Q: What does HSE06 + spin-orbit coupling give for In0.5625Al0.4375As0.625P0.375/Al0.3125In0.6875As, coherently strained to (001)-oriented InP?
A: The electron barrier from the first layer into the second is -0.337 eV, the hole barrier from the first layer into the second is -0.231 eV, the calculated first layer's gap is 1.572 eV and the calculated second layer's gap is 1.003 eV.

Task: estimate the HSE06 + spin-orbit coupling result for aluminum arsenide/Ga0.6875In0.3125P, coherently strained to (001)-oriented GaAs.
Answer: electron barrier from the first layer into the second 0.133 eV, hole barrier from the first layer into the second -0.145 eV, calculated first layer's gap 1.971 eV and calculated second layer's gap 1.960 eV

Task: estimate the HSE06 + spin-orbit coupling result for Al0.5625In0.4375Sb/InSb0.5As0.5, coherently strained to (001)-oriented In0.625Ga0.375Sb (remark: a layer has next to no gap).
Answer: electron barrier from the first layer into the second -1.029 eV, hole barrier from the first layer into the second -0.021 eV, calculated first layer's gap 1.043 eV and calculated second layer's gap -0.008 eV

Task: estimate the HSE06 + spin-orbit coupling result for In0.25Ga0.75As0.8125P0.1875/Ga0.25In0.75P, coherently strained to (001)-oriented GaAs.
Answer: electron barrier from the first layer into the second 0.078 eV, hole barrier from the first layer into the second 0.371 eV, calculated first layer's gap 1.166 eV and calculated second layer's gap 1.615 eV

Task: estimate the HSE06 + spin-orbit coupling result for InAs0.5P0.3125Sb0.1875/InAs0.25P0.5Sb0.25, coherently strained to (001)-oriented GaSb.
Answer: electron barrier from the first layer into the second 0.100 eV, hole barrier from the first layer into the second 0.024 eV, calculated first layer's gap 0.349 eV and calculated second layer's gap 0.474 eV

Task: estimate the HSE06 + spin-orbit coupling result for Al0.9375In0.0625P/In0.1875Al0.8125As0.4375P0.5625, coherently strained to (110)-oriented AlAs0.625P0.375.
Answer: electron barrier from the first layer into the second 0.119 eV, hole barrier from the first layer into the second -0.289 eV, calculated first layer's gap 2.140 eV and calculated second layer's gap 1.970 eV

Q: What does a dielectric-dependent hybrid + spin-orbit coupling give for strontium hafnate/BaTi0.5Hf0.5O3, coherently strained to (001)-oriented SrHfO3 (remark: this method failed a lab check: barrier for electrons)?
A: The electron barrier from the first layer into the second is -1.762 eV.

Task: estimate the a dielectric-dependent hybrid + spin-orbit coupling result for Ba0.5Sr0.5Hf0.25Ti0.75O3/SrSnO3 on GdScO3(001) (remark: this method failed a lab check: barrier for electrons).
Answer: electron barrier from the first layer into the second 0.160 eV

Task: estimate the HSE06 + spin-orbit coupling result for InSb0.9375As0.0625/In0.75Al0.0625Ga0.1875Sb, coherently strained to (110)-oriented InSb0.9375As0.0625 (remark: a layer has next to no gap).
Answer: electron barrier from the first layer into the second 0.066 eV, hole barrier from the first layer into the second -0.033 eV, calculated first layer's gap 0.004 eV and calculated second layer's gap 0.038 eV

Task: estimate the HSE06 + spin-orbit coupling result for Si0.9375Ge0.03125Sn0.03125/Si0.71875Ge0.15625Sn0.125, coherently strained to (001)-oriented Si0.5Ge0.5.
Answer: electron barrier from the first layer into the second 0.233 eV, hole barrier from the first layer into the second -0.295 eV, calculated first layer's gap 0.833 eV and calculated second layer's gap 0.770 eV

Q: What does a dielectric-dependent hybrid + spin-orbit coupling give for PbHf0.75Zr0.25O3/LaY0.75Sc0.25O3, coherently strained to (001)-oriented LaY0.75Sc0.25O3 (remark: this method failed a lab check: barrier for electrons)?
A: The electron barrier from the first layer into the second is 2.946 eV.

Task: estimate the HSE06 + spin-orbit coupling result for InP0.5Sb0.5/GaSb on GaSb(001).
Answer: electron barrier from the first layer into the second 0.376 eV, hole barrier from the first layer into the second -0.271 eV, calculated first layer's gap 0.483 eV and calculated second layer's gap 0.589 eV